Simulation summary

HfNb3In10 (Amm2, #38) by r2SCAN -> net magnetic moment μ 0.00 μB per atom
Cs3BiSe3 (P2_13, #198) by r2SCAN+rVV10 -> net magnetic moment μ 0.00 μB per atom
Bi3SbS6 (Pmc21) by r2SCAN+D4 -> net magnetic moment μ 0.00 μB per atom
NaNi2CoO6 (Cm, #8) by r2SCAN+U+rVV10 -> net magnetic moment μ 0.00 μB per atom
L12 Co3Pt by r2SCAN -> net magnetic moment μ 1.59 μB per atom
Be2AsBr (I-42d, #122) by r2SCAN+rVV10 -> net magnetic moment μ 0.00 μB per atom
CaLa2Cu6 (P6/mmm, #191) by r2SCAN -> net magnetic moment μ 0.00 μB per atom
Nb7Zn2C6 (R-3m, #166) by PBEsol -> net magnetic moment μ 0.00 μB per atom
Ti2VO6 (C2/m, #12) by r2SCAN+rVV10 -> net magnetic moment μ 0.00 μB per atom
NaCa14B5N15 (P4/m, #83) by r2SCAN (remark: the magnetic order is undecided) -> net magnetic moment μ 0.03 μB per atom
Pt4CuAg3 (P2/m, #10) by r2SCAN+rVV10 -> net magnetic moment μ 0.00 μB per atom
Ba2CdO3 (Immm, #71) by r2SCAN+rVV10 -> net magnetic moment μ 0.00 μB per atom
Li18CaMg2Hf6Zr6N24 (C2/m, #12) by r2SCAN -> net magnetic moment μ 0.00 μB per atom
Ti11B10 (Cmmm, #65) by r2SCAN (remark: the magnetic order is undecided) -> net magnetic moment μ 0.00 μB per atom
Hg13Se2 (C2/m, #12) by r2SCAN -> net magnetic moment μ 0.00 μB per atom
RbY5Te14 (C2/c, #15) by r2SCAN+rVV10 -> net magnetic moment μ 0.00 μB per atom
LaCoSi3 (C2/m, #12) by r2SCAN -> net magnetic moment μ 0.00 μB per atom
C4H4I2 (P-1, #2) by r2SCAN+rVV10 -> net magnetic moment μ 0.00 μB per atom
Hf11N15 (C2/m, #12) by r2SCAN -> net magnetic moment μ 0.00 μB per atom
ordered InSb0.2As0.8 (I-4, #82) by HSE06 -> net magnetic moment μ 0.00 μB per atom
ordered Mg2.75Zn0.25PN (P1, #1) by r2SCAN -> net magnetic moment μ 0.00 μB per atom
Pd15Se2 (Pmmm, #47) by r2SCAN (remark: the magnetic order is undecided) -> net magnetic moment μ 0.20 μB per atom
Ba2Ir5Ga2 (R-3m, #166) by r2SCAN -> net magnetic moment μ 0.00 μB per atom
ordered Mg0.25Zn0.75Se (I-42m, #121) by r2SCAN+rVV10 -> net magnetic moment μ 0.00 μB per atom